Computed values

r2SCAN meta-GGA predicts that AsI3 (arsenic(III) iodide) (R-3) has an electron effective mass of 1.02 m_e.